{"formula": "diamond (Fd-3m structure) in which tin substitutes for 1.56% of the carbon atoms (2.8×10²¹ impurities per cubic centimeter)", "case": "periodically doped with neutral impurities, r2SCAN cell parameters from before doping, excluding SOC", "xc": "LAK on r2SCAN geometries", "remark": "not checked against measurements", "energy of the lowest split conduction-band-edge level in the doped crystal relative to the undoped edge [eV]": -0.100, "spectral weight carried by the lowest level arising from the conduction-band-edge splitting [%]": 48, "doping-induced shift of the second-lowest level of the split conduction band edge [eV]": 0.041, "Bloch spectral weight of the next-to-lowest level of the split CB edge [%]": 42}
{"formula": "SiGe:V (F-43m, [V] = 1.5×10²¹ cm⁻³, 6.25% of the Si sublattice)", "case": "ordered alloy phase, periodic dopants in the neutral charge state, undoped r2SCAN lattice vectors, spin-orbit effects omitted", "xc": "HSE06 on r2SCAN geometries", "remark": "not checked against measurements; its carriers are neither clearly free nor bound", "shift ΔE of the lowest CBM-derived majority-spin level upon doping [eV]": 0.021, "spectral weight of the lowest-energy component of the split conduction band edge E_c for majority-spin electrons [%]": 66, "energy shift upon doping of the second-lowest majority-spin level of the split conduction band minimum [eV]": 0.583, "spectral weight of level 2 (second-lowest in energy) of the split conduction band edge, majority spin [%]": 24}
{"formula": "Zn-doped 4H-SiC (P6₃mc, 1.3×10²¹ cm⁻³, 2.78% of Si sites substituted)", "case": "periodically repeated neutral dopants, h site coordinated by 4 C, r2SCAN lattice constants of the pristine host, site symmetry 3m, no SOC", "xc": "TASK on r2SCAN geometries", "remark": "not checked against measurements; another form is close in energy, and other methods may prefer it; its carriers are neither clearly free nor bound", "spin-down (minority) shift on doping of the lowest branch of the split conduction band edge [eV]": 0.100, "minority-spin spectral weight of the lowest CBM sublevel [%]": 82, "doping-induced shift of the second-lowest level of the split conduction band edge (minority spin) [eV]": 0.404, "spectral weight of the second-lowest minority-spin level derived from the conduction-band edge [%]": 14}
{"formula": "InAlP2 (P-4m2) with O on 3.12% of the P sites (6.8×10²⁰ cm⁻³)", "case": "ordered alloy, periodic array of neutral dopants, at the undoped r2SCAN lattice, no spin-orbit coupling", "xc": "LAK on r2SCAN geometries", "remark": "not checked against measurements", "shift ΔE of the lowest CBM-derived majority-spin level upon doping [eV]": 0.034, "spectral weight of the lowest-energy component of the split conduction band edge E_c for majority-spin electrons [%]": 50, "energy shift upon doping of the second-lowest majority-spin level of the split conduction band minimum [eV]": 0.128, "spectral weight of level 2 (second-lowest in energy) of the split conduction band edge, majority spin [%]": 36}
{"formula": "InGaZnO4:Pb (R3m) at a doping concentration of 7.7×10²⁰ cm⁻³ (6.25% of In replaced)", "case": "Ga/Zn layer-ordered crystal, periodic neutral dopants, pristine r2SCAN cell, no SOC", "xc": "TASK on r2SCAN geometries", "remark": "not checked against measurements; the conduction band edge is ill-defined", "spin-down (minority) shift on doping of the lowest branch of the split conduction band edge [eV]": -0.711, "minority-spin spectral weight of the lowest CBM sublevel [%]": 45, "doping-induced shift of the second-lowest level of the split conduction band edge (minority spin) [eV]": 0.448, "spectral weight of the second-lowest minority-spin level derived from the conduction-band edge [%]": 54}
{"formula": "germanium-doped cubic SrTiO3 (space group Pm-3m), 3.7% Ti-site substitution, 6.2×10²⁰ cm⁻³", "case": "periodically doped with neutral impurities, r2SCAN cell parameters from before doping, excluding SOC", "xc": "LAK on r2SCAN geometries", "remark": "not checked against measurements", "energy of the lowest split conduction-band-edge level in the doped crystal relative to the undoped edge [eV]": 0.023, "spectral weight carried by the lowest level arising from the conduction-band-edge splitting [%]": 88, "doping-induced shift of the second-lowest level of the split conduction band edge [eV]": 0.223, "Bloch spectral weight of the next-to-lowest level of the split CB edge [%]": 9}
{"formula": "2H-WS2 (P63/mmc) with Te on 2.08% of the S sites (7.7×10²⁰ cm⁻³)", "case": "bulk layered crystal, periodic array of neutral dopants, at the undoped r2SCAN+rVV10 lattice, no spin-orbit coupling", "xc": "HSE06 on r2SCAN+rVV10 geometries", "remark": "not checked against measurements", "energy of the lowest split conduction-band-edge level in the doped crystal relative to the undoped edge [eV]": -0.053, "spectral weight carried by the lowest level arising from the conduction-band-edge splitting [%]": 74, "doping-induced shift of the second-lowest level of the split conduction band edge [eV]": 0.030, "Bloch spectral weight of the next-to-lowest level of the split CB edge [%]": 24}
{"formula": "P-4m2 phase of GaAlAs2 in which selenium substitutes for 6.25% of the arsenic atoms (1.4×10²¹ dopants per cm³)", "case": "ordered alloy phase, periodic dopants in the neutral charge state, undoped r2SCAN lattice vectors, spin-orbit effects omitted", "xc": "r2SCAN", "remark": "not checked against measurements", "energy of the lowest split conduction-band-edge level in the doped crystal relative to the undoped edge [eV]": -0.168, "spectral weight carried by the lowest level arising from the conduction-band-edge splitting [%]": 48, "doping-induced shift of the second-lowest level of the split conduction band edge [eV]": -0.059, "Bloch spectral weight of the next-to-lowest level of the split CB edge [%]": 50}
{"formula": "cubic SrTiO3 (Pm-3m) with W at 12.5% of the Ti positions and a dopant density of 2.1 × 10²¹ /cm³", "case": "periodically doped with neutral impurities, r2SCAN cell parameters from before doping, excluding SOC", "xc": "r2SCAN", "remark": "not checked against measurements", "energy of the lowest split conduction-band-edge level in the doped crystal relative to the undoped edge [eV]": -0.184, "spectral weight carried by the lowest level arising from the conduction-band-edge splitting [%]": 70, "doping-induced shift of the second-lowest level of the split conduction band edge [eV]": 0.223, "Bloch spectral weight of the next-to-lowest level of the split CB edge [%]": 28}
{"formula": "Zn2SnO4 (P4122) doped with Sb on 3.12% of the Zn sites (7.7×10²⁰ cm⁻³)", "case": "periodic neutral impurity centers of point group 2, first coordination shell of 4 O, pristine r2SCAN lattice vectors, non-SOC calculation", "xc": "TASK on r2SCAN geometries", "remark": "not checked against measurements", "energy of the lowest split conduction-band-edge level in the doped crystal relative to the undoped edge [eV]": -2.047, "spectral weight carried by the lowest level arising from the conduction-band-edge splitting [%]": 16, "doping-induced shift of the second-lowest level of the split conduction band edge [eV]": 0.193, "Bloch spectral weight of the next-to-lowest level of the split CB edge [%]": 82}
{"formula": "β-Ga2O3 (C2/m) with Te on 4.17% of the Ga sites (1.6×10²¹ cm⁻³)", "case": "periodic array of neutral dopants, site beside 6 O, at the undoped r2SCAN lattice, site symmetry m, no spin-orbit coupling", "xc": "TASK on r2SCAN geometries", "remark": "not checked against measurements; another form is close in energy, and other methods may prefer it; the conduction band edge is ill-defined", "spin-down (minority) shift on doping of the lowest branch of the split conduction band edge [eV]": -2.853, "minority-spin spectral weight of the lowest CBM sublevel [%]": 18, "doping-induced shift of the second-lowest level of the split conduction band edge (minority spin) [eV]": 0.321, "spectral weight of the second-lowest minority-spin level derived from the conduction-band edge [%]": 77}
{"formula": "GaP (F-43m) with S on 6.25% of the P sites (1.5×10²¹ cm⁻³)", "case": "periodic array of neutral dopants, at the undoped r2SCAN lattice, no spin-orbit coupling", "xc": "LAK on r2SCAN geometries", "remark": "not checked against measurements", "energy of the lowest split conduction-band-edge level in the doped crystal relative to the undoped edge [eV]": -0.097, "spectral weight carried by the lowest level arising from the conduction-band-edge splitting [%]": 85, "doping-induced shift of the second-lowest level of the split conduction band edge [eV]": 0.267, "Bloch spectral weight of the next-to-lowest level of the split CB edge [%]": 13}
{"formula": "S-substituted 3C-SiC (F-43m) at a doping level of 3.0×10²¹ atoms/cm³ (6.25% of Si lattice positions)", "case": "ordered neutral dopants, r2SCAN lattice parameters of the pristine host, site symmetry 3m, spin-orbit coupling neglected", "xc": "HSE06 on r2SCAN geometries", "remark": "not checked against measurements; another form is close in energy, and other methods may prefer it; the conduction band edge is ill-defined", "energy of the lowest split conduction-band-edge level in the doped crystal relative to the undoped edge [eV]": -2.170, "spectral weight carried by the lowest level arising from the conduction-band-edge splitting [%]": 7, "doping-induced shift of the second-lowest level of the split conduction band edge [eV]": -1.266, "Bloch spectral weight of the next-to-lowest level of the split CB edge [%]": 8, "ΔE on doping (3rd-lowest sublevel of the split CB edge) [eV]": 0.091, "spectral weight of the third-lowest level of the split bottom of the conduction band [%]": 65}
{"formula": "MgZnO2(Pmc21):Ge_Mg 12.5%, 2.6×10²¹ cm⁻³", "case": "ordered alloy phase, periodic dopants in the neutral charge state, undoped r2SCAN lattice vectors, spin-orbit effects omitted", "xc": "r2SCAN", "remark": "not checked against measurements; the host is distorted throughout the cell; the conduction band edge is ill-defined", "energy of the lowest split conduction-band-edge level in the doped crystal relative to the undoped edge [eV]": -1.720, "spectral weight carried by the lowest level arising from the conduction-band-edge splitting [%]": 35, "doping-induced shift of the second-lowest level of the split conduction band edge [eV]": 0.836, "Bloch spectral weight of the next-to-lowest level of the split CB edge [%]": 58}
{"formula": "cubic SrTiO3 (Pm-3m) with Cl on 4.17% of the O sites (2.1×10²¹ cm⁻³)", "case": "periodic array of neutral dopants, at the undoped r2SCAN lattice, no spin-orbit coupling", "xc": "r2SCAN", "remark": "not checked against measurements; forms that distort the whole host were lower", "energy of the lowest split conduction-band-edge level in the doped crystal relative to the undoped edge [eV]": 0.010, "spectral weight carried by the lowest level arising from the conduction-band-edge splitting [%]": 56, "doping-induced shift of the second-lowest level of the split conduction band edge [eV]": 0.147, "Bloch spectral weight of the next-to-lowest level of the split CB edge [%]": 33, "ΔE on doping (3rd-lowest sublevel of the split CB edge) [eV]": 0.230, "spectral weight of the third-lowest level of the split bottom of the conduction band [%]": 8}
{"formula": "carbon-doped GaAlAs2 (P-4m2) containing 3.4×10²⁰ cm⁻³ of substitutional C_As (1.56% of that sublattice)", "case": "ordered alloy phase, periodic dopants in the neutral charge state, undoped r2SCAN lattice vectors, spin-orbit effects omitted", "xc": "TASK on r2SCAN geometries", "remark": "not checked against measurements", "energy of the lowest split conduction-band-edge level in the doped crystal relative to the undoped edge [eV]": -0.045, "spectral weight carried by the lowest level arising from the conduction-band-edge splitting [%]": 42, "doping-induced shift of the second-lowest level of the split conduction band edge [eV]": 0.033, "Bloch spectral weight of the next-to-lowest level of the split CB edge [%]": 49, "ΔE on doping (3rd-lowest sublevel of the split CB edge) [eV]": 0.158, "spectral weight of the third-lowest level of the split bottom of the conduction band [%]": 7}
{"formula": "Tl-substituted InGaZnO4 (R3m, 11.1% of the Zn sublattice, 1.4×10²¹ cm⁻³)", "case": "Ga/Zn layer-ordered crystal, periodic neutral dopants, pristine r2SCAN cell, no SOC", "xc": "HSE06 on r2SCAN geometries", "remark": "not checked against measurements", "shift ΔE of the lowest CBM-derived majority-spin level upon doping [eV]": -0.534, "spectral weight of the lowest-energy component of the split conduction band edge E_c for majority-spin electrons [%]": 86, "energy shift upon doping of the second-lowest majority-spin level of the split conduction band minimum [eV]": 1.517, "spectral weight of level 2 (second-lowest in energy) of the split conduction band edge, majority spin [%]": 13}
{"formula": "GaN (P63mc) with F on 6.25% of the N sites (2.7×10²¹ cm⁻³)", "case": "periodic array of neutral dopants, at the undoped r2SCAN lattice, site symmetry m, no spin-orbit coupling", "xc": "HSE06 on r2SCAN geometries", "remark": "not checked against measurements; another form is close in energy, and other methods may prefer it; the conduction band edge is ill-defined", "energy of the lowest split conduction-band-edge level in the doped crystal relative to the undoped edge [eV]": -2.608, "spectral weight carried by the lowest level arising from the conduction-band-edge splitting [%]": 22, "doping-induced shift of the second-lowest level of the split conduction band edge [eV]": 0.533, "Bloch spectral weight of the next-to-lowest level of the split CB edge [%]": 68}